Task: estimate the revTPSS result for HgTe (P63/mmc) (at 4 GPa).
Answer: reflectance at 589 nm 39.33 %, refractive index n (λ = 589 nm) 3.986, k at 589 nm 1.192, refractive index n (λ = 193 nm) 1.316 and k at 193 nm 1.591
In the lab, HgTe (F-43m) at ambient pressure shows a refractive index of 3.7.

Q: What does r2SCAN+rVV10 give for TiSnPtSe6 (P3m1) (+2% uniaxial strain along [1-100])?
A: The reflectance at 589 nm is 44.57 %, the refractive index n (λ = 589 nm) is 3.795, the k at 589 nm is 2.096, the refractive index n (λ = 193 nm) is 2.245 and the k at 193 nm is 2.047.

Q: What does r²SCAN give for Zr₄RuCo (I422)?
A: The reflectance at 589 nm is 56.91 %, the refractive index n (λ = 589 nm) is 3.396, the refractive index n (λ = 193 nm) is 1.091 and the k at 193 nm is 2.334.

Task: estimate the LDA result for Cs₂GeClBr₃ (Immm) (remark: doubtful).
Answer: reflectance at 589 nm 16.07 % and k at 589 nm 0.302